Calculated properties

Calculations on BaZnTe2O7 [Ama2, orthorhombic] (-2% biaxial strain in the (001) plane) with MACE-MPA-0 (machine-learned potential) (remark: without LO-TO splitting) yield a highest phonon wavenumber at q = 0 (without LO–TO splitting) of 755 cm^-1.

With PET-MAD-S 1.6+D3(BJ) (machine-learned potential), we obtain for orthorhombic SiC [Cmmm, orthorhombic] (pressurized to 3 GPa) a minimum optical phonon frequency ω$_{min}$ at the Γ point (imaginary modes negative) of 277.0 cm^-1.

Calculations on hexagonal TiNiGa [P-62m, hexagonal] with PBEsol yield a density of electronic states g(E) within roughly 0.2 eV on either side of the Fermi level of 0.636 states/eV per atom.

Calculations on tetragonal ordered Mg$_{0.25}$Hg$_{0.25}$Zn$_{0.5}$Te [I-42m, tetragonal] with SevenNet-0 (machine-learned potential) yield a G$_{VRH}$ of 12.37 GPa, a Hill Young's modulus E$_{H}$ of 33.54 GPa, an elastic constant C$_{11}$ of 48.44 GPa, an elastic constant C$_{12}$ of 33.35 GPa, an elastic constant C$_{13}$ of 33.72 GPa and an elastic constant C$_{33}$ of 49.79 GPa.

Calculations on NbSiC2 [P63mc] with PBEsol (remark: without LO-TO splitting) yield a highest phonon wavenumber at q = 0 (without LO–TO splitting) of 707 cm^-1.

In the lab, Rb2ZrCl6 (Fm-3m) shows a density of 2.94 g/cm³ (298 K). With HSE06+D3, we obtain for rhombohedral Rb$_{2}$ZrCl$_{6}$ [R-3, rhombohedral] a density of 2.896 g/cm^3, a mean nearest-neighbour (NN) spacing of 2.721 Å, a cell parameter a of 7.273 Å, a length of lattice vector c of 17.83 Å and a Rb-site bond length averaged over the 6 nearest neighbours of 3.630 Å.

With HSE06, we obtain for tetragonal Ti$_{2}$ZrRh [P4/mmm, tetragonal] an elastic constant C$_{13}$ of 103.2 GPa, an elastic constant C$_{33}$ of 187.5 GPa, an elastic constant C$_{44}$ of 85.24 GPa, a ν (Hill average) of 0.340, a polycrystalline P-wave velocity of 5.463 km s⁻¹ and a transverse sound velocity v$_{t}$ of the polycrystalline aggregate of 2.692 km s⁻¹.

With r2SCAN, we obtain for hexagonal ScInTe$_{2}$ [P6$_{3}$/mmc, hexagonal] a density of electronic states g(E) within roughly 0.2 eV on either side of the Fermi level of 0.163 states/eV per atom.

With LDA, we obtain for orthorhombic ZrGeO$_{4}$ [Cmmm, orthorhombic] (-0.8% (010) biaxial strain) a strain energy per atom of 3.104 meV atom⁻¹ and a mean in-plane normal stress in the tension-positive convention of -5.788 GPa.

Calculations on orthorhombic NiInSn [Ima2, orthorhombic] with PET-OMat-S (machine-learned potential) yield a G$_{VRH}$ of 32.37 GPa, a Hill Young's modulus E$_{H}$ of 85.71 GPa, a ν (Hill average) of 0.324, a polycrystalline P-wave velocity of 3.822 km s⁻¹, a transverse sound velocity v$_{t}$ of the polycrystalline aggregate of 1.951 km s⁻¹ and a Debye temperature derived from elastic moduli of 243.8 K.

With PBEsol, we obtain for tetragonal Li$_{3}$SbS$_{4}$ [I-42m, tetragonal] a maximum phonon frequency at Γ (simulation cell) of 392.0 cm^-1.

Calculations on monoclinic ordered PtS$_{0.5}$Se$_{0.5}$Te [Cm, monoclinic] with r2SCAN+rVV10+SOC yield a density of electronic states g(E) within roughly 0.4 eV on either side of the Fermi level of 0.295 states/eV per atom.

With r2SCAN, we obtain for Mg2GaAsN4 [Pmn21] a maximum phonon frequency at Γ (simulation cell) of 788.7 cm^-1.

With vdW-DF2, we obtain for trigonal Sc$_{2}$AgGa$_{3}$ [P3m1, trigonal] (at the lattice parameters of Sc$_{2}$CuGa$_{3}$) a density of electronic states g(E) within roughly 0.2 eV on either side of the Fermi level of 0.284 states/eV per atom.

Calculations on BaSbAsBi [Cm] with PBEsol yield a volume of 32.5 Å³ per atom.

With HSE06, we obtain for monoclinic MgV$_{2}$O$_{6}$ [C2/m, monoclinic] (-1.6% (010) biaxial strain) a longest V–X distance (X = first-shell neighbor) of 2.001 Å.